## BaZnGa2In (I-4m2)
r2SCAN meta-GGA results
D(E) averaged from about 0.2 eV below to about 0.2 eV above EF: 0.301 states/eV per atom

## HfZrSbP (P-6m2), lattice fixed to that of HfZrAsP
PET-MAD-S 1.6 (machine-learned potential) results
shear modulus (VRH average): 87.98 GPa
polycrystalline Young's modulus (Hill): 223.8 GPa
elastic tensor component C11: 231.2 GPa
elastic tensor component C12: 104.3 GPa
elastic tensor component C13: 140.6 GPa
elastic tensor component C33: 247.9 GPa

## RuPd₂NiSi₄ (Pm)
MACE-MPA-0 (machine-learned potential) results
bulk modulus B0: 161 GPa

## Sn2PtTe6 (P-3m1), -1.2% biaxial strain in the (10-10) plane
HSE06 hybrid DFT results
D(E) averaged from about 0.2 eV below to about 0.2 eV above EF: 0.243 states/eV per atom

## cinnabar-type HgO, +2% [11-20] uniaxial strain
DD-PBE0 results
theoretical direct gap Eg,dir: 2.971 eV

## TaNb4N5 (R-3m), at 6 GPa
r2SCAN meta-GGA results
V/N: 10.5 A^3/atom

## Li₂InICl₂ (I-42m)
MS2 results
remark: doubtful: it includes the strain energy of another functional's geometry
enthalpy of formation: -1.36 eV atom⁻¹

## Hf3ZrO8 (P-4m2)
DFT (PBEsol) results
me*: 0.93 m_0